* Tl2Cu2Hf3Se8 in C2/m: HSE06 with spin-orbit coupling where it matters, at 300 K density-of-states mass of the holes in HSE06 1.22 mₑ
* cubic La-Au-Bi compound La3Au3Bi4 in I-43d: HSE06 calculated least direct gap 0.77 eV
* monoclinic thulium vanadium oxide TmV3O9 in C2/c: r²SCAN shear modulus 19 GPa, Young's modulus 47 GPa
* monoclinic CaLaNiFeO6 in Pc: r²SCAN shear modulus 82 GPa, Young's modulus 212 GPa
* Sr8Pd23PtO32 in I-4m2: HSE06 calculated band gap 0.16 eV
* (112) tetragonal Ga16Ge8TeS7 surface in I-4: r²SCAN surface energy 0.74 J/m²
* Y2Zr2N3 in C2/m: r²SCAN, from the Fermi surface mean plasma frequency 2.71 eV
* monoclinic Ag8In8Te7Se8I in C2: HSEsol energy of formation -0.41 eV per atom